Computed values

formula	space group	case	method	remark	result
Ni4AgPdSn8	C2/m	-	LDA	-	mean density of states in a window of roughly ±0.4 eV centred on EF 0.384 states/eV per atom
UPt2In	I4/mmm	+1% biaxial strain in the (001) plane	r2SCAN	doubtful	magnetic moment per atom 0.00 μB per atom